Calculated properties

HSE06@PBE run on MoSSe, Bi substitutional on Mo (next to 4 S and 2 Se) in a sheet, Bi doping level: 8.33% finished: calculated largest spacing between adjacent energy levels near the Fermi level = 0.635 eV, calculated HOMO-LUMO gap = 0.635 eV, total magnetic moment per cell = 1 Bohr magnetons, highest spin moment of any atom = 0.252 Bohr magnetons